HSE06 hybrid DFT gives In$_{\mathrm{Si}}$ in melt-quenched amorphous O$_{66.67}$Si$_{33.33}$ (site average) (remark: this method failed its lab check; a learned potential made the glass; HSE06 spreads holes too much in silica; often metastable) a trap level E$_{t}$ − E$_{v}$ (-/2-) of 7.83 eV and a trap depth E$_{c}$ − E$_{t}$ (-/2-) of -0.34 eV. HSE06 hybrid DFT gives As$_{\mathrm{Si}}$ in melt-quenched amorphous O$_{63.64}$La$_{18.18}$Si$_{18.18}$ (site average) (remark: this method failed its lab check; a learned potential made the glass) a trap level E$_{t}$ − E$_{v}$ (+/0) of 3.64 eV, a trap depth E$_{c}$ − E$_{t}$ (+/0) of 2.20 eV, a trap level E$_{t}$ − E$_{v}$ (0/-) of 2.08 eV, a trap depth E$_{c}$ − E$_{t}$ (0/-) of 3.76 eV, a trap level E$_{t}$ − E$_{v}$ (+/-) of 2.86 eV and a trap depth E$_{c}$ − E$_{t}$ (+/-) of 2.98 eV. HSE06 hybrid DFT gives Bi$_{\mathrm{Nb}}$ in melt-quenched amorphous O$_{71.43}$Nb$_{28.57}$ (site average) (remark: this method failed its lab check; a learned potential made the glass) a trap level E$_{t}$ − E$_{v}$ (+/2-) of 1.91 eV and a trap depth E$_{c}$ − E$_{t}$ (+/2-) of 2.40 eV. HSE06 hybrid DFT predicts that Ag$_{\mathrm{i}}$ in melt-quenched amorphous O$_{62.5}$Al$_{25}$Si$_{12.5}$ (site average) (remark: this method failed its lab check; a learned potential made the glass; HSE06 spreads holes too much in silica) has a trap level E$_{t}$ − E$_{v}$ (+/0) of 4.53 eV, a trap depth E$_{c}$ − E$_{t}$ (+/0) of 1.20 eV, a trap level E$_{t}$ − E$_{v}$ (0/-) of 4.23 eV, a trap depth E$_{c}$ − E$_{t}$ (0/-) of 1.51 eV, a trap level E$_{t}$ − E$_{v}$ (+/-) of 4.38 eV and a trap depth E$_{c}$ − E$_{t}$ (+/-) of 1.36 eV. HSE06 hybrid DFT predicts that Hf on Si's site in amorphous Si2N2O (mean over sites) (remark: this method failed its lab check in oxides; a learned potential made the glass; the carrier often lies away from the defect) has a trap level E$_{t}$ − E$_{v}$ (+/0) of 0.43 eV and a trap depth E$_{c}$ − E$_{t}$ (+/0) of 4.25 eV. HSE06 hybrid DFT gives Y$_{\mathrm{Hf}}$ in melt-quenched amorphous O$_{62.5}$Al$_{25}$Hf$_{12.5}$ (site average) (remark: this method failed its lab check; a learned potential made the glass) a trap level E$_{t}$ − E$_{v}$ (0/-) of 0.97 eV and a trap depth E$_{c}$ − E$_{t}$ (0/-) of 4.77 eV. r2SCAN meta-GGA gives C$_{\mathrm{O}}$ in melt-quenched amorphous O$_{66.67}$Te$_{33.33}$ (site average) (remark: the same calculation in HSE06 failed its lab check; a learned potential made the glass) a trap level E$_{t}$ − E$_{v}$ (2+/+) of 1.99 eV, a trap level E$_{t}$ − E$_{v}$ (+/0) of 1.12 eV, a trap level E$_{t}$ − E$_{v}$ (0/-) of 2.22 eV, a trap level E$_{t}$ − E$_{v}$ (-/2-) of 1.63 eV, a trap level E$_{t}$ − E$_{v}$ (2+/0) of 1.53 eV and a trap level E$_{t}$ − E$_{v}$ (0/2-) of 1.95 eV. HSE06 hybrid DFT predicts that Hf on Ti's site in amorphous TiO2 (mean over sites) (remark: this method failed its lab check; a learned potential made the glass; the carrier often lies away from the defect) has a trap level E$_{t}$ − E$_{v}$ (0/-) of 3.55 eV and a trap depth E$_{c}$ − E$_{t}$ (0/-) of 0.69 eV.